Computed values

CuCoPtPd [Pmmm] by PBEsol+SOC → DOS within ~0.2 eV of EF 1.336 states/eV per atom, largest local magnetic moment (spin contribution) 1.934 μB, magnitude of the largest atomic orbital magnetic moment 0.168 μB
Zr2AuGa3 [R-3m], -1.2% biaxial strain in the (11-20) plane by MGGAC → DOS within ~0.2 eV of EF 0.472 states/eV per atom
URhSi5 [P4/mmm, no. 123] by PBEsol+SOC → DOS within ~0.2 eV of EF 0.931 states/eV per atom
CoNi3Ge2 [P4mm, no. 99], lattice parameters set to PtNi3Ge2 values by PBEsol → DOS within ~0.2 eV of EF 0.788 states/eV per atom, spin polarization near EF -16.17 %, largest local magnetic moment (spin contribution) 0.166 μB
ScMnC2 [P4/nmm, no. 129] by PBEsol+SOC → DOS within ~0.2 eV of EF 0.588 states/eV per atom, largest local magnetic moment (spin contribution) 1.050 μB, magnitude of the largest atomic orbital magnetic moment 0.014 μB
PtRhNiAl3 [P4mm, no. 99], +2.4% [110] uniaxial strain, lateral dimensions fixed by BLYP → DOS within ~0.2 eV of EF 0.400 states/eV per atom
L12 PdCu3 [Pm-3m], -1% uniaxial strain along [001] by vdW-DF → DOS within ~0.2 eV of EF 0.352 states/eV per atom, average vF 7.490 10⁵ m/s
Ti3MoB4 [R-3m] by PBEsol → DOS within ~0.2 eV of EF 0.395 states/eV per atom
orthorhombic MoB by rSCAN → DOS within ~0.2 eV of EF 0.432 states/eV per atom, average vF 5.910 10⁵ m/s
CrV2WN4 [P-6m2, no. 187] by MS2 → DOS within ~0.2 eV of EF 0.536 states/eV per atom
Ru2Al2Co [R3m, no. 160] by r2SCAN → DOS within ~0.2 eV of EF 0.613 states/eV per atom, spin polarization near EF -2.02 %, largest local magnetic moment (spin contribution) 1.632 μB
Fe7Mn3 [P3m1, no. 156], +2.25% [0001]/[11-20] shear strain by SOGGA → DOS within ~0.2 eV of EF 1.235 states/eV per atom